Calculated properties

crystal; symmetry; theory; remark; heat of formation [eV per atom]
CuMn₂Sn₂; Pmma; TPSS; doubtful: it includes the strain energy of another functional's geometry; 0.02